Computed values

We ran DFT (LDA) on Rb2HgSnSe4 (I-42m, no. 121) and found that its bulk modulus is 27 GPa. We ran GAM on XA-type Fe2CoSi (+1% (001) biaxial strain) and found that its V/N is 11.0 Å³/atom.